Q: What does mBEEF give for the (1 1 0) Cr5V4 surface (I4/mmm) (18.3 Å thick layer)?
A: The DOS near E_F (about ±0.2 eV) is 0.832 states/eV per atom.

Q: What does DFT-PBEsol give for a thin (001)-oriented layer of Au2Ni4Si7 (t ≈ 8 Å, outermost Ni atoms replaced with Pd)?
A: The average distance from each atom to its closest neighbor is 2.343 Å, the height difference Δz between the highest and lowest atoms is 6.369 Å and the nearest-neighbour separation between a substitutional atom and the host film is 2.354 Å.